* α-cristobalite SiO$_2$(101) at a hydroxyl coverage of 4.9 nm⁻² (one OH per silanol Si), reaction O-H* + BEt3 → O-BEt2* + C2H6 (first ligand exchange), periodic cell with a 1.63 nm² cross section: rev-vdW-DF2//r2SCAN+rVV10 (remark: not checked against measurements) adsorption energy E$_{ads}$ of the reactant (negative = exothermic) -0.50 eV, energy of the separated products relative to the separated reactants -1.56 eV, E(separated products) − E(separated reactants) at the best site found -1.62 eV, pre-desorption reaction energy E$_{rxn}$ (vs. separated reactants) -1.82 eV, E$_{des}$ of the gas-phase product 0.26 eV
* Ge(100)-(2×1), with one H on each dimer atom, etch step (*Ge)2(*GeH)Ge(OH) + H2O(g) → (*Ge)2Ge(OH)2 + *GeH2 (H2O breaking the Ge-Ge dimer bond), 1.28 nm² cell: rev-vdW-DF2//r2SCAN+rVV10 (remark: not checked against measurements) adsorption energy E$_{ads}$ before reaction (negative = exothermic) -0.47 eV, reaction energy from separated reactants to product -0.16 eV
* hydroxylated ZrO$_2$($\bar{1}$11) (monoclinic) bearing 2.3 terminal OH/nm², 2.3 bridging OH/nm² and 2.3 H$_2$O/nm², etch step HBr(g) → Br (on 1 Zr) + H (on 1 O) (HBr splitting its H-Br bond, starting over Zr and O), periodic slab with a lateral area of 1.33 nm²: r2SCAN+rVV10 (remark: not checked against measurements) adsorption energy E$_{ads}$ before reaction (negative = exothermic) -0.43 eV, reaction energy from separated reactants to product -1.66 eV, energy change for the same dissociation from isolated reactants to the lowest-energy product found, in any bonding arrangement -1.71 eV
* Si(110), with one H on each top Si atom, etch step (*Si)SiF3 + HCl(g) → *SiH + SiClF3(g) (HCl breaking the last Si-Si back bond; once the site has reacted with 2 HF), 1.25 nm² cell: rev-vdW-DF2//r2SCAN+rVV10 (remark: not checked against measurements) adsorption energy E$_{ads}$ before reaction (negative = exothermic) -0.17 eV
* hydroxylated α-Al2O3(0001), with 15.3 bridging OH per nm², reaction O-Al(NMe2)2* + H2O → O-Al(NMe2)(OH)* + HNMe2 (co-reactant's ligand exchange; following O-H* + Al(NMe2)3 → O-Al(NMe2)2* + HNMe2; the grafted Al is bonded to one O and one OH of the surface), 1.37 nm² cell: RPBE//r2SCAN+rVV10 (remark: not checked against measurements) adsorption energy E$_{ads}$ of the reactant (negative = exothermic) -0.25 eV, energy of the separated products relative to the separated reactants -0.90 eV, E(separated products) − E(separated reactants) at the best site found -0.81 eV, pre-desorption reaction energy E$_{rxn}$ (vs. separated reactants) -0.56 eV, E$_{des}$ of the gas-phase product -0.34 eV
* β-Si$_3$N$_4$(0001) with mixed NH$_2$ (6.0 per nm²) and NH (6.0 per nm²) termination, reaction N-H* + TaCl5 → N-TaCl4* + HCl (first ligand exchange), 1.50 nm² slab cell: rev-vdW-DF2//r2SCAN+rVV10 (remark: not checked against measurements) E$_{ads}$ before reaction (negative = bound) -1.34 eV
* otherwise bare β2(2×4)-reconstructed GaAs(001) surface, reaction PH3(g) + Cl* → PH2* + HCl(g) (exchange with a surface group; the molecule's H atom bonds to the surface group's Cl atom, and the rest of the molecule stays on the surface) at a surface Ga atom at the trench's edge, H* on an As next to the site, 2.55 nm² cell: HSE06-D3(BJ)//r2SCAN+rVV10 (remark: not checked against measurements) E$_{ads}$ before reaction (negative = bound) -1.10 eV, overall reaction energy, from separated reactants to separated products 1.22 eV, energy of the separated products relative to the separated reactants, at the best site found 0.56 eV, pre-desorption reaction energy, from separated reactants to adsorbed products 0.60 eV, desorption energy of the gas-phase product 0.62 eV
* amorphous HfO2 with 6.7 OH per nm², reaction O-AlMe2* + H2O → O-AlMe(OH)* + CH4 (co-reactant's ligand exchange; following O-H* + AlMe3 → O-AlMe2* + CH4; the grafted Al is bonded to one O and one OH of the surface), 1.19 nm² cell: rev-vdW-DF2//r2SCAN+rVV10 (remark: not checked against measurements; one patch of a glass that a learned potential made) E$_{ads}$ before reaction (negative = bound) -0.61 eV, energy of the separated products relative to the separated reactants, at the best site found -2.00 eV